DFT results

r2SCAN meta-GGA run on AgNa2F4 (No. 14) finished: elastic constant (C11) = 66.1 GPa, elastic constant (C12) = 27.8 GPa, elastic constant (C13) = 35.9 GPa, elastic constant (C22) = 67.4 GPa, elastic constant (C23) = 36.7 GPa, elastic constant (C33) = 90.2 GPa
r2SCAN meta-GGA run on HfTi5N6 (C2/m) finished: elastic constant (C46) = 26.4 GPa
r2SCAN meta-GGA run on HfNbCuSi2 (C2/m) finished: elastic constant (C46) = -2.1 GPa
r2SCAN meta-GGA run on Sn2Mg3Sr (No. 12) finished: elastic constant (C11) = 69.1 GPa, elastic constant (C12) = 21.1 GPa, elastic constant (C13) = 26.5 GPa, elastic constant (C22) = 83.8 GPa, elastic constant (C23) = 22.6 GPa, elastic constant (C33) = 62.0 GPa
r2SCAN meta-GGA run on RuLiO2 (No. 58) finished: elastic constant (C11) = 335 GPa, elastic constant (C12) = 170 GPa, elastic constant (C13) = 117 GPa, elastic constant (C22) = 437 GPa, elastic constant (C23) = 105 GPa, elastic constant (C33) = 371 GPa
r²SCAN+rVV10 run on Y6Ge2Te3S (C2/m) finished: elastic constant (C11) = 163 GPa, elastic constant (C12) = 23.4 GPa, elastic constant (C13) = 29.6 GPa, elastic constant (C22) = 131 GPa, elastic constant (C23) = 61.1 GPa, elastic constant (C33) = 123 GPa
r2SCAN meta-GGA run on Au2LaBa (No. 31) finished: elastic constant (C44) = 13.7 GPa, elastic constant (C55) = 18.3 GPa, elastic constant (C66) = 17.1 GPa
r2SCAN meta-GGA run on RuInO4 (No. 14) finished: elastic constant (C46) = -44.8 GPa
r²SCAN+rVV10 run on Bi4Sc2Sr3 (No. 12) finished: elastic constant (C46) = 6.0 GPa
r²SCAN+U run on orthorhombic perovskite neodymium cobaltite finished: elastic constant (C11) = 284 GPa, elastic constant (C12) = 91.9 GPa, elastic constant (C13) = 168 GPa, elastic constant (C22) = 380 GPa, elastic constant (C23) = 147 GPa, elastic constant (C33) = 351 GPa
r2SCAN meta-GGA run on ScMgPdCu (F-43m) finished: elastic constant (C11) = 134 GPa, elastic constant (C12) = 81.7 GPa, elastic constant (C44) = 44.9 GPa
r2SCAN meta-GGA run on GaZn3Ca (No. 107) finished: elastic constant (C11) = 111 GPa, elastic constant (C12) = 24.4 GPa, elastic constant (C13) = 53.3 GPa, elastic constant (C33) = 100 GPa, elastic constant (C44) = 31.6 GPa, elastic constant (C66) = 26.1 GPa